First-principles data

| Compound | Case | Theory | Remark | BE(Ru 3d5/2) relative to the Fermi edge with single-line experimental calibration [eV] | Ru 3d5/2 binding energy shift relative to the substrate peak [eV] |
|---|---|---|---|---|---|
| bare Ru(0001) | surface Ru atom (bonded to H and 9 Ru; level with the adsorbate-free surface's top heavy atom; one of 6 alike) beside the adsorbed product of the step SiH3* → SiH2* + H* (earlier: SiH4 dissociates at its bond to H), coverage 0.99 per nm² | RPBE ΔSCF on r2SCAN+rVV10 geometries | its lab check passed, but had no case like this; the product may have lower forms | 279.70 | -0.30 |